Simulation summary

[HSE06+D3(BJ)] O vacancy in the near-interface region of amorphous Al2O3 on a single WSe2 layer, interface 2, depth 3.8 Å into a-Al2O3, 3 aluminum neighbors (remark: one site in one model; shallow levels aren't counted; a nearby site is lower; a lower state of another sort isn't counted; a lower structure may be missing): equilibrium charge state at EF = E_VBM of monolayer WSe2 = 2 e, most stable charge state for EF at the CBM of single-layer WSe2 = 0.00 e